{"compound": "PdZn2", "space_group": "Cmcm", "method": "r²SCAN", "avg. Bader vol. (Pd) [Å³]": 17.4, "avg. Bader vol. (Zn) [Å³]": 12.2}
{"compound": "LaZrIr", "space_group": "P4/nmm", "method": "r²SCAN", "avg. Bader vol. (La) [Å³]": 25.5, "avg. Bader vol. (Zr) [Å³]": 15.3, "avg. Bader vol. (Ir) [Å³]": 33.8}
{"compound": "Sc4Bi3Se", "space_group": "Cmmm", "method": "r2SCAN+rVV10", "avg. Bader vol. (Sc) [Å³]": 12.5, "avg. Bader vol. (Bi) [Å³]": 39.4, "avg. Bader vol. (Se) [Å³]": 32.7}
{"compound": "HgN2I2", "space_group": "C2/m", "method": "r2SCAN+rVV10", "avg. Bader vol. (Hg) [Å³]": 22.8, "avg. Bader vol. (N) [Å³]": 19.2, "avg. Bader vol. (I) [Å³]": 44.2}
{"compound": "Sr4LaAg5", "space_group": "P4/mmm", "method": "r²SCAN", "avg. Bader vol. (Sr) [Å³]": 21.5, "avg. Bader vol. (La) [Å³]": 24.8, "avg. Bader vol. (Ag) [Å³]": 36.3}
{"compound": "HgAl2S4", "space_group": "Fd-3m", "method": "r²SCAN", "avg. Bader vol. (Hg) [Å³]": 23.8, "avg. Bader vol. (Al) [Å³]": 4.8, "avg. Bader vol. (S) [Å³]": 26.0}
{"compound": "Ca4Zr3TaN8", "space_group": "R-3m", "method": "r²SCAN", "avg. Bader vol. (Ca) [Å³]": 11.5, "avg. Bader vol. (Zr) [Å³]": 11.0, "avg. Bader vol. (Ta) [Å³]": 10.7, "avg. Bader vol. (N) [Å³]": 14.6}
{"compound": "BaPd5Ge2", "space_group": "Immm", "method": "r²SCAN", "avg. Bader vol. (Ba) [Å³]": 24.4, "avg. Bader vol. (Pd) [Å³]": 19.0, "avg. Bader vol. (Ge) [Å³]": 14.9}
{"compound": "Y3AlO6", "space_group": "Cmc21", "method": "r²SCAN", "avg. Bader vol. (Y) [Å³]": 12.4, "avg. Bader vol. (Al) [Å³]": 3.6, "avg. Bader vol. (O) [Å³]": 14.9}
{"compound": "MgSnBr4", "space_group": "P2/m", "method": "r2SCAN+rVV10", "avg. Bader vol. (Mg) [Å³]": 6.1, "avg. Bader vol. (Sn) [Å³]": 23.4, "avg. Bader vol. (Br) [Å³]": 37.6}
{"compound": "Ba2Au3ZnIn4", "space_group": "P-4m2", "method": "r²SCAN", "avg. Bader vol. (Ba) [Å³]": 27.6, "avg. Bader vol. (Au) [Å³]": 29.9, "avg. Bader vol. (Zn) [Å³]": 21.1, "avg. Bader vol. (In) [Å³]": 23.9}
{"compound": "Tl4SrZn3F12", "space_group": "Im-3m", "method": "r²SCAN", "avg. Bader vol. (Tl) [Å³]": 26.3, "avg. Bader vol. (Sr) [Å³]": 15.1, "avg. Bader vol. (Zn) [Å³]": 8.7, "avg. Bader vol. (F) [Å³]": 13.6}
{"compound": "BaSr2Pt9", "space_group": "R-3m", "method": "r²SCAN", "avg. Bader vol. (Ba) [Å³]": 22.0, "avg. Bader vol. (Sr) [Å³]": 16.6, "avg. Bader vol. (Pt) [Å³]": 20.0}
{"compound": "Lu(IO3)F2", "space_group": "C2", "method": "r²SCAN", "avg. Bader vol. (Lu) [Å³]": 11.5, "avg. Bader vol. (I) [Å³]": 14.4, "avg. Bader vol. (O) [Å³]": 13.4, "avg. Bader vol. (F) [Å³]": 12.8}
{"compound": "La3CoGa3Ge2", "space_group": "P-62m", "method": "r²SCAN", "avg. Bader vol. (La) [Å³]": 22.5, "avg. Bader vol. (Co) [Å³]": 16.9, "avg. Bader vol. (Ga) [Å³]": 20.3, "avg. Bader vol. (Ge) [Å³]": 26.9}
{"compound": "FeUI6", "space_group": "C2/m", "method": "r2SCAN+U+rVV10", "avg. Bader vol. (Fe) [Å³]": 13.2, "avg. Bader vol. (U) [Å³]": 21.4, "avg. Bader vol. (I) [Å³]": 47.1}
{"compound": "TiCrRhGa", "space_group": "F-43m", "method": "r²SCAN", "avg. Bader vol. (Ti) [Å³]": 10.2, "avg. Bader vol. (Cr) [Å³]": 12.9, "avg. Bader vol. (Rh) [Å³]": 20.1, "avg. Bader vol. (Ga) [Å³]": 14.7}
{"compound": "Zn2CoF6", "space_group": "C2/c", "method": "r2SCAN+U", "avg. Bader vol. (Zn) [Å³]": 8.7, "avg. Bader vol. (Co) [Å³]": 9.5, "avg. Bader vol. (F) [Å³]": 12.7}
{"compound": "C31H41ClCuN5O", "space_group": "P1", "method": "r2SCAN+rVV10", "avg. Bader vol. (N) [Å³]": 14.1, "avg. Bader vol. (H) [Å³]": 6.5, "avg. Bader vol. (Cu) [Å³]": 15.3, "avg. Bader vol. (C) [Å³]": 9.6, "avg. Bader vol. (O) [Å³]": 18.2, "avg. Bader vol. (Cl) [Å³]": 32.0}
{"compound": "LaRh3Ge2", "space_group": "P6/mmm", "method": "r²SCAN", "avg. Bader vol. (La) [Å³]": 21.0, "avg. Bader vol. (Rh) [Å³]": 18.5, "avg. Bader vol. (Ge) [Å³]": 14.3}
{"compound": "Ac3As2Se", "space_group": "Immm", "method": "r2SCAN+rVV10", "avg. Bader vol. (Ac) [Å³]": 27.1, "avg. Bader vol. (As) [Å³]": 38.3, "avg. Bader vol. (Se) [Å³]": 36.1}
{"compound": "Rh3Ge", "space_group": "I4/mcm", "method": "r²SCAN", "avg. Bader vol. (Rh) [Å³]": 14.7, "avg. Bader vol. (Ge) [Å³]": 11.6}
{"compound": "PdPt3", "space_group": "Cmmm", "method": "r²SCAN", "avg. Bader vol. (Pd) [Å³]": 13.7, "avg. Bader vol. (Pt) [Å³]": 15.7}
{"compound": "Rb2Ag2HfTe4", "space_group": "C222", "method": "r2SCAN+rVV10", "avg. Bader vol. (Rb) [Å³]": 29.9, "avg. Bader vol. (Ag) [Å³]": 24.4, "avg. Bader vol. (Hf) [Å³]": 16.6, "avg. Bader vol. (Te) [Å³]": 45.8}
{"compound": "BaCaS2", "space_group": "R-3m", "method": "r2SCAN+rVV10", "avg. Bader vol. (Ba) [Å³]": 26.4, "avg. Bader vol. (Ca) [Å³]": 14.0, "avg. Bader vol. (S) [Å³]": 34.8}
{"compound": "nickel arsenic sulfide", "space_group": "Pmn21", "method": "r²SCAN", "avg. Bader vol. (Ni) [Å³]": 10.8, "avg. Bader vol. (As) [Å³]": 17.8, "avg. Bader vol. (S) [Å³]": 18.7}
{"compound": "IrInGa", "space_group": "P-62m", "method": "r²SCAN", "avg. Bader vol. (Ir) [Å³]": 22.2, "avg. Bader vol. (In) [Å³]": 16.2, "avg. Bader vol. (Ga) [Å³]": 13.3}
{"compound": "Ra2PbF6", "space_group": "Immm", "method": "r²SCAN", "avg. Bader vol. (Ra) [Å³]": 27.9, "avg. Bader vol. (Pb) [Å³]": 21.8, "avg. Bader vol. (F) [Å³]": 16.3}
{"compound": "SrCu2(BO3)2", "space_group": "I4/mcm", "method": "r²SCAN", "avg. Bader vol. (Sr) [Å³]": 16.8, "avg. Bader vol. (Cu) [Å³]": 12.4, "avg. Bader vol. (B) [Å³]": 1.6, "avg. Bader vol. (O) [Å³]": 15.1}
{"compound": "BaSrYSbO6", "space_group": "P222", "method": "r²SCAN", "avg. Bader vol. (Ba) [Å³]": 22.4, "avg. Bader vol. (Sr) [Å³]": 17.3, "avg. Bader vol. (Y) [Å³]": 11.8, "avg. Bader vol. (Sb) [Å³]": 8.7, "avg. Bader vol. (O) [Å³]": 14.3}
{"compound": "C16H16N2OS", "space_group": "P-1", "method": "r2SCAN+rVV10", "avg. Bader vol. (C) [Å³]": 10.1, "avg. Bader vol. (H) [Å³]": 6.3, "avg. Bader vol. (O) [Å³]": 16.9, "avg. Bader vol. (N) [Å³]": 13.8, "avg. Bader vol. (S) [Å³]": 30.5}
{"compound": "CoZrBr6", "space_group": "C2/c", "method": "r2SCAN+U+rVV10", "avg. Bader vol. (Co) [Å³]": 11.5, "avg. Bader vol. (Zr) [Å³]": 12.6, "avg. Bader vol. (Br) [Å³]": 34.6}